Calculated properties

| Crystal | Space group | Theory | Volume [Å³ per atom] |
|---|---|---|---|
| Ni2BaAs4 | Fddd, #70 | r²SCAN | 20.9 |
| Ba3Lu2O7 | I4/mmm | r²SCAN | 16.7 |
| Zn2MgTe3 | Cc, #9 | HSE06 | 30.6 |
| Ga2Pd | Fm-3m, #225 | r²SCAN | 17.3 |